First-principles data

Q: What does PET-MAD-S 1.6 (machine-learned potential) give for Sr2Ge3Al5 (space group P-4m2)?
A: The elastic constant C44 is 28.25 GPa, the Poisson's ratio (Hill average) is 0.332, the longitudinal speed of sound in a polycrystal is 4.645 km/s, the transverse speed of sound in a polycrystal is 2.328 km/s and the elastic Debye temperature is 277.0 K.

Q: What does SevenNet-0 (machine-learned potential) give for ordered K1.5Na0.5Se (space group P-4m2)?
A: The elastic constant C44 is 3.70 GPa, the Poisson's ratio (Hill average) is 0.361, the longitudinal speed of sound in a polycrystal is 3.368 km/s, the transverse speed of sound in a polycrystal is 1.573 km/s and the elastic Debye temperature is 159.7 K.

Q: What does MACE-MPA-0 (machine-learned potential) give for NbIrGe (space group P-6m2)?
A: The elastic constant C44 is 66.26 GPa, the Poisson's ratio (Hill average) is 0.389, the longitudinal speed of sound in a polycrystal is 5.271 km/s, the transverse speed of sound in a polycrystal is 2.247 km/s and the elastic Debye temperature is 303.1 K.

Task: estimate the SevenNet-l3i5+D3(BJ) (machine-learned potential) result for ordered Ba0.25Ca0.75S (space group P4/mmm).
Answer: elastic constant C44 22.05 GPa, Poisson's ratio (Hill average) 0.260, longitudinal speed of sound in a polycrystal 5.368 km/s, transverse speed of sound in a polycrystal 3.057 km/s and elastic Debye temperature 344.3 K

Q: What does PET-OMAD-S (machine-learned potential) give for LaCuAl6 (space group P4/mmm)?
A: The elastic constant C44 is 33.83 GPa, the Poisson's ratio (Hill average) is 0.309, the longitudinal speed of sound in a polycrystal is 5.371 km/s, the transverse speed of sound in a polycrystal is 2.822 km/s and the elastic Debye temperature is 353.8 K.

Task: estimate the PET-OMat-S (machine-learned potential) result for AgIrZn2 (space group I-4m2).
Answer: elastic constant C44 18.83 GPa and Poisson's ratio (Hill average) 0.422

Q: What does PET-MAD-S 1.6 (machine-learned potential) give for CsAgHfF6 (space group P312)?
A: The elastic constant C44 is 10.77 GPa, the Poisson's ratio (Hill average) is 0.377, the longitudinal speed of sound in a polycrystal is 2.651 km/s, the transverse speed of sound in a polycrystal is 1.177 km/s and the elastic Debye temperature is 141.6 K.

Task: estimate the PET-OMAD-S (machine-learned potential) result for Ir2Au (space group I4/mmm).
Answer: elastic constant C44 99.80 GPa, Poisson's ratio (Hill average) 0.315, longitudinal speed of sound in a polycrystal 4.352 km/s, transverse speed of sound in a polycrystal 2.262 km/s and elastic Debye temperature 305.3 K

Q: What does PET-OMat-S (machine-learned potential) give for W2IrRh (space group P4/mmm)?
A: The elastic constant C44 is 198.2 GPa, the Poisson's ratio (Hill average) is 0.274, the longitudinal speed of sound in a polycrystal is 5.360 km/s, the transverse speed of sound in a polycrystal is 2.992 km/s and the elastic Debye temperature is 401.5 K.

Q: What does PET-OMAD-S (machine-learned potential) give for Ga5N2As2Sb (space group R3m)?
A: The elastic constant C44 is 30.73 GPa, the Poisson's ratio (Hill average) is 0.330, the longitudinal speed of sound in a polycrystal is 4.516 km/s, the transverse speed of sound in a polycrystal is 2.276 km/s and the elastic Debye temperature is 285.6 K.

Q: What does r2SCAN give for ScNi2P2 (space group P-3m1)?
A: The elastic constant C44 is 66.74 GPa, the Poisson's ratio (Hill average) is 0.316, the longitudinal speed of sound in a polycrystal is 6.499 km/s, the transverse speed of sound in a polycrystal is 3.372 km/s and the elastic Debye temperature is 462.5 K.

Task: estimate the SevenNet-0 (machine-learned potential) result for Ga2Al3PN4 (space group R3m).
Answer: elastic constant C44 51.16 GPa, Poisson's ratio (Hill average) 0.320, Vickers hardness (empirical estimate) 9.666 GPa, longitudinal speed of sound in a polycrystal 7.742 km/s, transverse speed of sound in a polycrystal 3.984 km/s and elastic Debye temperature 570.0 K